1. α-cristobalite SiO₂(101) surface with 4.9 single silanol groups per nm², C atom (in a molecule with no bond to the surface; bonded to 2 H, N and C) of intact adsorbed (3-aminopropyl)triethoxysilane, coverage 0.61 × 10¹⁴ cm⁻²: PBEsol ΔSCF on r²SCAN+rVV10 geometries (remark: not checked against measurements) core-level C 1s binding-energy shift (relative to C bonded to 2 H, N and C in gaseous APTES) 0.52 eV
2. bare Ru(0001) slab, C atom (bonded to H and 2 C, and to 2 Ru of the surface; one of 2 alike) of intact adsorbed RuCp2, coverage 0.99 × 10¹⁴ cm⁻²: r²SCAN ΔSCF on r²SCAN+rVV10 geometries (remark: not checked against measurements; partly dissociated, with a bond stretched by over 18%; at best metastable, as a reacted form is lower) C 1s core-level shift relative to C bonded to H, 2 C and Ru in gas-phase RuCp2 (adsorbate-free surface's work function added) -0.47 eV, initial-state part of the C 1s shift (relative to C bonded to H, 2 C and Ru in gaseous RuCp2, after adding the adsorbate-free surface's work function) 2.24 eV, final-state (screening) part of the C 1s shift (relative to C bonded to H, 2 C and Ru in gaseous RuCp2, after adding the adsorbate-free surface's work function) -2.71 eV
3. pristine α-Al₂O₃(0001), C atom (bonded to 3 H and Al, and to Al of the surface; one of 2 alike) of intact adsorbed AlMe2Cl, coverage 0.73 × 10¹⁴ cm⁻²: PBEsol ΔSCF on r²SCAN+rVV10 geometries (remark: not checked against measurements) chemical shift of the carbon 1s binding energy relative to carbon bound to 3 H and Al in vapour-phase dimethylaluminium chloride -0.40 eV
4. OH-terminated amorphous HfO₂ (6.7 OH nm⁻²), C atom (in C5HF6O2; bonded to 3 F and C; one of 2 alike) of reacted hexafluoroacetylacetone (enol) (split into C5HF6O2 (on Hf) and H (on O)), coverage 0.84 × 10¹⁴ cm⁻²: r²SCAN ΔSCF on r²SCAN+rVV10 geometries (remark: not checked against measurements; one small patch, and a learned potential made the glass; other products may be lower) C 1s core-level shift (CLS) referenced to C in gas-phase hfacH bound to 3 F and C with bond lengths to heavy atoms of 1.34, 1.34, 1.34 and 1.52 Å -2.23 eV, initial-state part of the C 1s shift (relative to C bonded to 3 F and C in gaseous Hhfac, 1.34, 1.34, 1.34 and 1.52 Å from its heavy neighbours) -1.08 eV, final-state (screening) part of the C 1s shift (relative to C bonded to 3 F and C in gaseous Hhfac, 1.34, 1.34, 1.34 and 1.52 Å from its heavy neighbours) -1.15 eV
5. diamond cubic Si in Fd-3m, C on Si's site next to Ga on Si's site, charge -1, atom: C with 3 Si at 1.97 Å and 1 Ga at 2.15 Å, part of the defect: r²SCAN ΔSCF (remark: such values missed their lab check; one k-point can split like atoms by about 0.3 eV) C 1s core-level binding energy shift relative to substitutional C on the Si site in charge state 0 -0.83 eV, C 1s BE shift due to initial-state effects, relative to the C-on-Si defect at q = 0 -0.83 eV, final-state relaxation contribution to the C 1s BE shift (reference: C on the Si sublattice at charge 0) 0.00 eV
6. bare Mo(110) slab, C atom (in C11H13Hf; bonded to 2 C and Hf, and to 2 Mo of the surface) of reacted HfCp2Me2 (split into C11H13Hf (on Mo) and CH3 (on Mo)), coverage 0.89 × 10¹⁴ cm⁻²: r²SCAN ΔSCF on r²SCAN+rVV10 geometries (remark: not checked against measurements; other products may be lower) core-level C 1s binding-energy shift (relative to C bonded to H, 2 C and Hf in gaseous HfCp2Me2, after adding the adsorbate-free surface's work function) -1.31 eV, initial-state part of the C 1s shift (relative to C bonded to H, 2 C and Hf in gaseous HfCp2Me2, after adding the adsorbate-free surface's work function) 1.31 eV, final-state (screening) part of the C 1s shift (relative to C bonded to H, 2 C and Hf in gaseous HfCp2Me2, after adding the adsorbate-free surface's work function) -2.62 eV